Calculated properties

ZrTaC (space group C2/m); r2SCAN meta-GGA; permittivity at 633 nm (ε1) 6.2; permittivity at 633 nm (ε2) 18
SrYNi$_{2}$P$_{2}$ (space group P6$_{3}$/mmc); r2SCAN meta-GGA; permittivity at 633 nm (ε1) 0.67; permittivity at 633 nm (ε2) 13
CrFe$_{6}$Ge (space group P4/mmm); r2SCAN meta-GGA; permittivity at 633 nm (ε1) -4.7; permittivity at 633 nm (ε2) 38
La$_{2}$NiPt$_{6}$Ge (space group C2/m); r2SCAN meta-GGA; permittivity at 633 nm (ε1) -0.51; permittivity at 633 nm (ε2) 26
Zr$_{2}$NiZn$_{16}$ (space group R3m); r2SCAN meta-GGA; permittivity at 633 nm (ε1) 1.6; permittivity at 633 nm (ε2) 22
Zr3Rh5 (space group Cmmm); r2SCAN meta-GGA; permittivity at 633 nm (ε1) 4.2; permittivity at 633 nm (ε2) 23
SrAgF6 (space group R-3m); r2SCAN meta-GGA; permittivity at 633 nm (ε1) 4.8; permittivity at 633 nm (ε2) 0.61
LuCuSn (space group P6$_{3}$mc); r2SCAN meta-GGA; permittivity at 633 nm (ε1) 22; permittivity at 633 nm (ε2) 35
LaSc$_{5}$Rh$_{4}$ (space group P4/mmm); r2SCAN meta-GGA; permittivity at 633 nm (ε1) -4.5; permittivity at 633 nm (ε2) 14
CaZn$_{2}$In (space group Fm-3m); r2SCAN meta-GGA; permittivity at 633 nm (ε1) -24; permittivity at 633 nm (ε2) 19
Sr$_{2}$IrAu$_{3}$Ge$_{4}$ (space group P-4m2); r2SCAN meta-GGA; permittivity at 633 nm (ε1) -6.7; permittivity at 633 nm (ε2) 11
ScNbGa (space group P4/nmm); r2SCAN meta-GGA; permittivity at 633 nm (ε1) -3.3; permittivity at 633 nm (ε2) 20
CaYPd (space group I4mm); r2SCAN meta-GGA; permittivity at 633 nm (ε1) -8.1; permittivity at 633 nm (ε2) 8.5
ErAuAl (space group Pnma); r2SCAN meta-GGA; permittivity at 633 nm (ε1) -2.6; permittivity at 633 nm (ε2) 19
ZrRh$_{4}$Al$_{3}$ (space group R-3m); r2SCAN meta-GGA; permittivity at 633 nm (ε1) 5.4; permittivity at 633 nm (ε2) 19
Ta$_{4}$Nb$_{3}$Ru (space group P4/mmm); r2SCAN meta-GGA; permittivity at 633 nm (ε1) -7.1; permittivity at 633 nm (ε2) 21
chalcopyrite CdSnSb$_{2}$; r²SCAN+rVV10; permittivity at 633 nm (ε1) 8.1; permittivity at 633 nm (ε2) 11
CeNi2Al3 (space group P6/mmm); r2SCAN meta-GGA; permittivity at 633 nm (ε1) -0.13; permittivity at 633 nm (ε2) 13
VNiPt2 (space group I4/mmm); r2SCAN meta-GGA; permittivity at 633 nm (ε1) 6.5; permittivity at 633 nm (ε2) 40
NiPdZn$_{2}$ (space group Fm-3m); r2SCAN meta-GGA; permittivity at 633 nm (ε1) -2.0; permittivity at 633 nm (ε2) 12
KAmS$_{2}$ (space group R-3m); r²SCAN+rVV10; permittivity at 633 nm (ε1) 6.8; permittivity at 633 nm (ε2) 1.2
Pd2NbGa (space group P4/mmm); r2SCAN meta-GGA; permittivity at 633 nm (ε1) -6.3; permittivity at 633 nm (ε2) 16
YAgAu$_{2}$ (space group Fm-3m); r2SCAN meta-GGA; permittivity at 633 nm (ε1) -15; permittivity at 633 nm (ε2) 7.1
LaSc$_{3}$ (space group Imm2); r2SCAN meta-GGA; permittivity at 633 nm (ε1) -6.8; permittivity at 633 nm (ε2) 22